Q: What does LAK with a full core hole on r2SCAN geometries give for an O atom (neighbours Ga at 1.82 Å (which has 4 O), Ga at 1.90 Å (6 O), Ga at 1.96 Å (6 O)) in a-Ga2O3 (defect-free, quenched sample 8, 1 eV broadening, energy scale calibrated to ZnO's measured peak) (remark: such values missed their lab check; a learned potential made the glass)?
A: The onset of the O K-edge absorption (where the cross-section reaches 0.25 Mb) is 532.76 eV, the centroid of the O K-edge absorption (over 528 to 548 eV) is 539.24 eV, the peak energy of the O K-edge absorption (1st of 2 peaks) is 535.1 eV and the peak energy of the O K-edge absorption (2nd of 2 peaks) is 539.1 eV.

Q: What does hybrid DFT (HSE06) give for Hf on Al's site next to a vacancy of O in rhombohedral LaAlO3 [R-3c] (in its lowest form at each charge) (remark: rough, as the host's stress is far from linear; the supercell may bias an open shell's anisotropy; not checked against measurements)?
A: The transition level above the valence band top at a hydrostatic volume change of -1.5% (0/-1) is 5.208 eV, the transition level above the valence band top at a hydrostatic volume change of +1.5% (0/-1) is 5.179 eV and the transition level above the valence band top at +2% biaxial strain in the (001) plane (0/-1) is 5.099 eV.

Task: estimate the LAK + Landauer transport result for P at the fcc Cu Σ27 (115) symmetric tilt boundary about [1-10] (substituting for Cu, 1.0 solute atoms per nm²) (remark: the same calculation in r2SCAN missed its lab check on pure metals' clean boundaries; may depend on the cell's size; may not be converged; the boundary changed form in its last relaxation).
Answer: specific resistance added to the clean boundary's 0.097 fΩ m², specific resistance 0.221 fΩ m², mean electron reflection probability 19.9 % and Landauer conductance per area 0.9015 ×10¹⁵ S/m²

Q: What does HSE06 on r2SCAN geometries give for an O atom (bonded to 2 In and 2 Ga; 2.63 Å from the defect) at an O vacancy (charge +2; the missing O was bonded to 2 In and 1 Ga; nearest metals Ga at 2.0 Å, In at 2.0 Å, In at 2.5 Å, In at 3.4 Å and In at 3.4 Å) in amorphous In-Ga mixed oxide with a molar In-to-Ga ratio of 2:1 (remark: such values missed their lab check; a learned potential made the glass)?
A: The quadrupole coupling C_Q of ¹⁷O is 1.60 MHz.